Calculations on Nb3Ge on c-BN(001) with r2SCAN with HSE06 band edges (remark: this method failed its lab check) yield an n-type SBH of 3.43 eV and a p-type SBH of 2.35 eV.

With r2SCAN+rVV10, we obtain for a film of rock-salt thorium monophosphide (100) on cubic LaPd3 (100) a work of separation of 2.92 J m-2, a shortest distance across the interface of 2.84 angstrom and a junction contact potential of -1.96 eV.

With r2SCAN+rVV10, we obtain for a film of tetragonal magnesium fluoride (100) on cubic xenon (100) a work of separation of 0.11 J m-2, a shortest distance across the interface of 3.55 angstrom and an interfacial dipole shift of 0.09 eV.

With r2SCAN, we obtain for terbium/InGaP2 (001) a γ_int of -3.66 J m-2.